First-principles data

r²SCAN with HSE06 band edges gives the Crᵢ defect in B-Nb₂O₅ (remark: a lower state may be missing; a further charge may be stable) a highest stable defect charge state of 6 e and a minimum stable charge q_min of 0.00 e.

r²SCAN with HSE06 band edges predicts that the Br_F defect in fluorite CaF₂ (remark: a further charge may be stable) has a highest stable defect charge state of 2 e.